compound  symmetry  system  functional  ΔH_sol(O on C site) [eV]  solution energy of O on the C site at saturation [eV]  volume change per O atom substituting for C [Å^3]
HfAl4C4  P-3m1  dilute O solute  r2SCAN  -5.88  -0.62  -4.3
Ti3MoC3 (titanium molybdenum carbide)  Cmcm  dilute O dopant  r2SCAN  -4.87  0.41  -0.7
Zr2GaC MAX phase  -  dilute O dopant  r2SCAN  -5.06  0.72  -4.1
Ti3NbC2 (titanium niobium carbide)  R-3m  dilute O dopant  r2SCAN  -5.68  0.26  -2.0
Ti2SiC MAX phase  -  dilute O dopant  r2SCAN  -4.29  0.81  -2.7